Crystal & Symmetry & Method & Calculated band gap [eV] \\
\hline
Ba2SrSc4O9 & R-3m, no. 166 & SCAN & 3.98 \\